Simulation summary

Task: estimate the PBE result for orthorhombic LiAuO (space group No. 70) (at 5 GPa).
Answer: volume per atom 12.5 Å³ per atom

Task: estimate the PBEsol result for monoclinic Co₃Pt₂Ni₃ (space group No. 6) (+4.5% uniaxial strain along [010]).
Answer: magnetic moment per atom 0.97 μB/atom

Task: estimate the Stillinger-Weber (force field) result for Cd2Zn6S7Se (space group P3m1).
Answer: elastic stiffness c44 27.16 GPa, ν_VRH 0.323, polycrystalline longitudinal sound velocity 5.300 km/s, shear sound speed (polycrystalline) 2.708 km/s and elastic-constant Debye temperature TD 325.7 K

Q: What does LDA give for orthorhombic MoMn (space group No. 65) (-0.5% uniaxial strain along [100])?
A: The N(E) within ~0.2 eV of EF is 1.093 states/eV per atom, the mean Fermi velocity ⟨vF⟩ is 4.034 10⁵ m/s, the spin polarization near the Fermi level is 40.33 % and the maximum atom-resolved spin moment is 1.356 μB.

Task: estimate the PET-OMat-S+D3(BJ) (machine-learned potential) result for orthorhombic ordered In₀.₄Ga₀.₆P₀.₈As₀.₂ (space group No. 44) (-1.6% biaxial strain in the (010) plane).
Answer: strain energy 5.200 meV per atom and mean in-plane stress σ∥ (positive = tensile) -2.333 GPa

Task: estimate the CHGNet 0.3.0 (machine-learned potential) result for tetragonal Sr₃HfMn₂O₉ (space group No. 123) (remark: not the ground state).
Answer: volume per atom 12.7 Å³ per atom

Q: What does SCAN give for cubic Sr₂PbMoO₆ (space group No. 225) (remark: doubtful: it includes the strain energy of another functional's geometry)?
A: The ΔEf is -2.30 eV/atom.

Task: estimate the r2SCAN result for monoclinic CoPt₅GeSi₅ (space group No. 6).
Answer: volume per atom 14.1 Å³ per atom

Q: What does PBE give for cubic monostrontium ruthenate (space group No. 221) (at 2.5 GPa)?
A: The N(E) within ~0.2 eV of EF is 0.524 states/eV per atom, the spin polarization near the Fermi level is 3.23 % and the maximum atom-resolved spin moment is 0.855 μB.
As measured, SrRuO3 (perovskite, Pnma) at ambient pressure has an ordered moment of 1.4 μB (for Ru, neutron diffraction).

Q: What does LDA give for Ti3Hf (space group P63/mmc)?
A: The volume per atom is 17.3 Å³ per atom.

Q: What does r2SCAN give for rhombohedral SbFeNi₂O₆ (space group No. 146)?
A: The maximum atom-resolved spin moment is 1.659 μB.

Task: estimate the TPSS result for CuAu-I ordered In₀.₅Ga₀.₅As (space group No. 115).
Answer: volume per atom 26.2 Å³ per atom